- CoIrAl2 (space group P4/mmm), 3 + 3 superlattice: GGA-PBEsol V/N 12.4 Å3/atom
- Cu5RhTa2 (space group Amm2): PET-OMat-S (machine-learned potential) V/N 13.8 Å3/atom
- Zn3Ni (space group I4/mmm): vdW-DF3-opt2 V/N 12.6 Å3/atom
- Zn4SSeTe2 (space group I-4): r²SCAN V/N 24.6 Å3/atom